Calculated properties

Crystal & Space group & System & Theory & Remark & ΔE$_{sub}$ [eV] \\
\hline
Pt9ZnIn2 & P4/mmm & Cd substituting for In, 1 in 4 & HSE06 & - & 0.96 \\
MgAg2SnTe4 & I-4 & Si substituting for Sn, 1 in 5 & PET-MAD-S 1.6+D3(BJ) (machine-learned potential) & - & 0.41 \\
CaZnIn & P31m & Ga substituting for Zn, 1 in 9 & BEEF-vdW & doubtful: it includes the strain energy of another functional's geometry & -0.23 \\
Ga$_5$Pd & I4/mcm, #140 & gold incorporated on the palladium sublattice, site fraction 1/4 & LDA & doubtful: it includes the strain energy of another functional's geometry & 1.20 \\